{"formula": "Y2Cu4Bi5", "sg": "I4/mmm", "xc": "r2SCAN meta-GGA", "E_form [eV per atom]": -0.24}
{"formula": "HgPb3Se4", "sg": "P4/mmm, no. 123", "xc": "DFT-LDA", "electronic density of states near the Fermi level (within about 0.2 eV) [states/eV per atom]": 0.200}
{"formula": "CoPd2Zn", "sg": "P4mm, no. 99", "case": "+1.5% biaxial strain in the (001) plane, other dimensions held", "xc": "r2SCAN meta-GGA", "electronic density of states near the Fermi level (within about 0.2 eV) [states/eV per atom]": 0.561, "Fermi-surface average of v_F [10⁵ m/s]": 4.084, "spin polarization near E_F [%]": -33.11, "largest atomic spin magnetic moment [Bohr magnetons]": 1.983, "local orbital moment on the most magnetic species [Bohr magnetons]": 0.100, "strain energy [meV/atom]": 6.876}
{"formula": "Pd6SbTa", "sg": "P4/mmm, no. 123", "xc": "HSE06 hybrid DFT", "volume per atom [Å^3/atom]": 15.7}
{"formula": "GeS3Sn", "sg": "P-31m, no. 162", "xc": "MS2", "electronic density of states near the Fermi level (within about 0.2 eV) [states/eV per atom]": 0.442}
{"formula": "AgAlO2", "sg": "P63/mmc", "xc": "DFT (PBEsol)", "computed minimum direct band gap [eV]": 2.637}
{"formula": "Cs2NaCoC6N6", "sg": "Fm-3m", "case": "+3.6% biaxial strain in the (001) plane", "xc": "DFT (PBEsol)", "strain energy [meV/atom]": 7.274, "average of the two in-plane principal stresses (tension taken as positive) [GPa]": 1.531}
{"formula": "NbPtSe3Te", "sg": "Cm, no. 8", "xc": "r2SCAN+D3(BJ)", "mean distance d_avg of the 8 nearest atoms from the Nb site [Å]": 2.762}
{"formula": "RbTlIn2Cl4", "sg": "P2/m", "xc": "MN15-L", "computed band-gap energy [eV]": 1.93}
{"formula": "CoIrSi", "sg": "P4/nmm, no. 129", "xc": "PBEsol+DMFT", "largest persistent d-electron local moment in the paramagnet [Bohr magnetons]": 0.302, "maximum short-time (τ = 0) d-shell moment [Bohr magnetons]": 1.405, "quasi-particle mass in units of the bare band mass": 1.314}
{"formula": "AgAl4Li3O8", "sg": "R-3m, no. 166", "xc": "DFT (PBEsol)", "hole effective mass (harmonic mean over directions) [m_0]": 1.510}
{"formula": "CdInNaS4Zn", "sg": "P1, no. 1", "xc": "r2SCAN meta-GGA", "unit cell dimension a [Å]": 4.060, "cell length b [Å]": 7.135, "lattice parameter c [Å]": 7.645, "theoretical density [g/cm^3]": 3.801, "mean NN distance [Å]": 2.425}
{"formula": "Al2Fe3Ti", "sg": "P4/mmm, no. 123", "case": "-1.2% biaxial strain in the (001) plane", "xc": "PBEsol+DMFT", "largest persistent d-electron local moment in the paramagnet [Bohr magnetons]": 0.766, "maximum short-time (τ = 0) d-shell moment [Bohr magnetons]": 1.791, "quasi-particle mass in units of the bare band mass": 1.683}
{"formula": "AlMoO2", "sg": "R-3m, no. 166", "case": "at 8 GPa", "xc": "DFT (PBEsol)", "electronic density of states near the Fermi level (within about 0.2 eV) [states/eV per atom]": 0.239, "Fermi-surface average of v_F [10⁵ m/s]": 6.914}
{"formula": "ordered GeSe0.5Te0.5", "sg": "Pmn2_1, no. 31", "xc": "r2SCAN+rVV10", "unit cell dimension a [Å]": 3.971, "cell length b [Å]": 11.30, "lattice parameter c [Å]": 4.641, "theoretical density [g/cm^3]": 5.609, "mean NN distance [Å]": 2.640}
{"formula": "HfLu2O6Sr", "sg": "R-3, no. 148", "case": "+2% biaxial strain in the (0001) plane", "xc": "HSE06 hybrid DFT", "computed band-gap energy [eV]": 5.30}
{"formula": "CoCu8Ni2Ru", "sg": "I4/mmm, no. 139", "xc": "MACE-MPA-0 (machine-learned potential)", "volume per atom [Å^3/atom]": 11.9}
{"formula": "A15 CoV3", "case": "+2% uniaxial strain along [110]", "xc": "DFT (PBEsol)", "computed band-gap energy [eV]": 0.00}
{"formula": "Ag4Pd2Ti", "sg": "C2/m, no. 12", "xc": "r2SCAN meta-GGA", "electronic density of states near the Fermi level (within about 0.2 eV) [states/eV per atom]": 0.446}
{"formula": "Ba2AlGeP", "sg": "P21/m", "case": "on the lattice of Ba2AlSnP", "xc": "PBE0", "computed minimum direct band gap [eV]": 1.552}
{"formula": "Fe4Si3Ti", "sg": "P4/mmm, no. 123", "case": "+2% biaxial strain in the (001) plane", "xc": "v2-sregTM", "electronic density of states near the Fermi level (within about 0.2 eV) [states/eV per atom]": 0.146}
{"formula": "BaMg2O8P2", "sg": "P-3, no. 147", "case": "-3% biaxial strain in the (0001) plane", "xc": "TASK", "conduction-band effective mass [m_0]": 0.55}
{"formula": "AgCuIn2Se2Te2", "sg": "C2, no. 5", "xc": "r2SCAN meta-GGA", "volume per atom [Å^3/atom]": 29.1}
{"formula": "In2SnSTe2", "sg": "P3m1", "xc": "DFT-LDA", "remark": "doubtful: it includes the strain energy of another functional's geometry", "E_form [eV per atom]": -0.31}
{"formula": "tetrataenite (FeNi)", "case": "at 2 GPa", "xc": "r2SCAN meta-GGA", "remark": "without LO-TO splitting", "highest Γ-point phonon frequency [cm-1]": 311}
{"formula": "AuSbSn", "sg": "P4/nmm, no. 129", "xc": "HSE06 hybrid DFT", "remark": "doubtful: it includes the strain energy of another functional's geometry", "ΔE vs. F-43m order [meV/atom]": 25.41}
{"formula": "RbInBiH", "sg": "P3m1", "xc": "HSE06 hybrid DFT", "volume per atom [Å^3/atom]": 31.7}
{"formula": "MgLa2SiS6", "sg": "R-3", "xc": "PBEsol+D3", "hole effective mass (harmonic mean over directions) [m_0]": 0.533}
{"formula": "Mn4PdNi", "sg": "Amm2", "xc": "DFT (PBEsol)", "volume per atom [Å^3/atom]": 11.0}
{"formula": "Co3Ge3NiSiTi2", "sg": "P1, no. 1", "case": "-2% uniaxial strain along [100]", "xc": "HSE06 hybrid DFT", "computed band-gap energy [eV]": 0.00}
{"formula": "LaNbO6Sr2", "sg": "C2/m, no. 12", "xc": "HSE06 hybrid DFT", "computed minimum direct band gap [eV]": 4.951}
{"formula": "Al4AsNP2", "sg": "P3m1, no. 156", "xc": "r2SCAN meta-GGA", "computed band-gap energy [eV]": 0.29}